Calculated properties

crystal & symmetry & case & measured & method & remark & result \\
\hline
trigonal In$_3$AlGa$_2$P$_6$ & P31m & - & - & PBEsol & - & V/N 22.7 Å^3/atom \\
CdCl2-type nickelous chloride & - & (0001) biaxial strain, ε$_∥$ = -3%, ε$_⊥$ = 0 & - & PET-OMat-S+D3(BJ) (machine-learned potential) & - & minimum optical phonon frequency ω$_{min}$ at the Γ point (imaginary modes negative) 180.1 cm⁻¹ \\
tetragonal Sr$_2$ZrTiO$_6$ & I4/m & - & - & PBEsol & - & minimum optical phonon frequency ω$_{min}$ at the Γ point (imaginary modes negative) -29.56 cm⁻¹; average ε$_∞$ 5.384; directionally averaged long-wavelength refractive index 2.320; optical birefringence (extraordinary minus ordinary) 0.019 \\
orthorhombic Hf$_2$ZrTiO$_8$ & C222 & uniaxially strained by +1.6% along [001] & - & HSE06 & - & computed smallest direct gap 4.519 eV \\
orthorhombic GeSi$_2$O$_6$ & C222 & - & - & HSE06@PBE & - & computed bandgap 6.20 eV \\
tetragonal RuCoAl$_2$ & I4/mmm & - & - & MACE-MPA-0 (machine-learned potential) & - & E$_f$ -0.64 eV/atom \\
trigonal Mg$_2$Pb$_4$S$_5$Se & P3m1 & using the Mg$_2$Hg$_4$S$_5$Se cell parameters & - & PBE & - & CBM effective mass 0.91 m0 \\
hexagonal NbSiC$_2$ & P6$_3$mc & - & - & PBE & - & V/N 12.5 Å^3/atom \\
CaF2 & Fm-3m & - & smallest direct gap = 11.7 eV (fluorite, single crystal, Γ15-Γ1 interband transition, above exciton peak, reflection spectra) & r²SCAN & - & computed smallest direct gap 8.293 eV \\
rhombohedral ordered CdSe$_{0.5}$Te$_{0.5}$ & R3m & - & - & PBEsol+D3 & doubtful: it includes the strain energy of another functional's geometry & E$_f$ -0.40 eV/atom \\
KZnLuH6 & P3m1 & - & - & PBE+D4 & - & computed bandgap 0.99 eV \\
cubic TaW & Pm$\bar{3}$m & - & - & PET-OMat-S (machine-learned potential) & - & arithmetic mean of the Voigt and Reuss shear moduli 65.90 GPa; Hill-averaged Young's modulus 180.9 GPa; elastic tensor component C$_{11}$ 336.5 GPa; elastic tensor component C$_{12}$ 186.3 GPa; elastic tensor component C$_{44}$ 60.38 GPa; Poisson's ratio (Hill) 0.372 \\
HfZrO4 & P-4m2 & -1% biaxial strain in the (001) plane & - & SevenNet-0+D3(BJ) (machine-learned potential) & - & strain energy per atom 3.701 meV/atom; mean in-plane stress σ$_∥$ (positive = tensile) -5.283 GPa \\
cubic nickel(II) chromite & - & uniaxially strained by -1.5% along [001] & unstrained NiCr2O4 (spinel, Fd-3m): optical gap = 1.8 eV (ceramic, 298 K, UV-Vis absorption) & BLYP & - & computed bandgap 0.00 eV \\
rhombohedral ordered Hf$_{0.4}$Zr$_{0.6}$O$_2$ & R$\bar{3}$m & under 4 GPa & - & SevenNet-0 (machine-learned potential) & - & V/N 11.0 Å^3/atom \\
hexagonal VMoN$_2$ & P$\bar{6}$m2 & - & - & r²SCAN & - & near-Fermi-level density of states (DOS, window half-width ≈ 0.2 eV) 0.474 states/eV per atom; average Fermi velocity 4.211 10⁵ m/s \\